Crystal, Case, Method, Remark, Result
AlClI* → AlI* + Cl* on θ-CuAl2(101) (Al/Cu-terminated), -, rev-vdW-DF2, this method puts whole depositions too far uphill, reaction energy with each species adsorbed separately -0.02 eV
splitting of surface-bound SiHCl3 into adsorbed SiHCl2 and one chlorine adatom on the silicon-terminated (112) face of tetragonal MoSi2 precovered with 12.1 oxygen atoms per square nanometer, slab cell with a surface area of 1.24 nm², optB88-vdW//rev-vdW-DF2, not checked against measurements; the surface itself rearranges; the layer has a lower arrangement that the search missed; may include a further rebuilding of the surface, reaction energy with each species adsorbed separately -0.21 eV
CH3C(CH2)NH2* dissociation to CH3C(CH)NH2* + H* at the (111) surface of platinum, -, r2SCAN+rVV10//rev-vdW-DF2, not checked against measurements, reaction energy with each species adsorbed separately 0.05 eV
(110) surface of diamond covered with hydrogen except at the reaction site, "reaction CH3* + H* → CH4(g) (recombinative desorption) at two bonded surface atoms (C-CH3 and C-H), in-plane supercell area 1.07 nm²", rev-vdW-DF2//r2SCAN+rVV10, not checked against measurements, reaction energy including product desorption 1.86 eV; reaction energy with products still adsorbed 1.72 eV; E_des of the gaseous product 0.14 eV
CHCCH* → CHCC* + H* on Al/Ru-terminated RuAl(110), -, optB88-vdW//rev-vdW-DF2, not checked against measurements, reaction energy with each species adsorbed separately -0.26 eV
a-SiOCN containing 11 at.% H (Si40O40N18C10H14 cell), "reaction Si-C + HBr → Si-Br + H-C of one molecule with one Si-C bond, Si–C scission at a site chosen as representative, 1.88 Å bond, target Si bound to 2 O, 1 N and 1 C, leaving-group C to 2 H and 2 Si at 106°, 106° and 129° to the cleaved bond", r2SCAN on r2SCAN+rVV10 geometries, the same calculation in r2SCAN+rVV10 missed its lab check on reaction energies; the glass is a bond-switching model, "energy change on reaction, starting from the free gas and the gas-free glass (negative when favoured) 1.28 eV"
"*CH3CH2I → *CH2CH2I + *H on CO*-precovered Ir(111), 7.8 CO* nm⁻²", slab cell with a surface area of 1.03 nm², RPBE//rev-vdW-DF2, "not checked against measurements; the layer rearranges into a higher form than its reference, and a lower one may exist", reaction energy with each species adsorbed separately 1.42 eV
the reaction CH3C* → CH2C* + H* on Si/Ti-terminated Ti5Si3(0001), -, RPBE//rev-vdW-DF2, not checked against measurements; the program warned about an electronic state; an adsorbed atom has sunk below the surface, reaction energy with each species adsorbed separately -0.24 eV